Q: What does DFT-PBEsol give for GeScGaTe4 (I-4) (remark: doubtful: the cell and its end members may not have kept one structure)?
A: The ΔH_mix relative to GeSc2Te4 (I-4) and GeGa2Te4 (I-4) is 10.30 meV atom⁻¹.